[SevenNet-l3i5+D3(BJ) (machine-learned potential)] Sr2HfZrO6 (I4/m) (remark: doubtful: the cell and its end members may not have kept one structure): energy of mixing from SrZrO3 and SrHfO3 in the I4/mcm structure = -0.346 meV/atom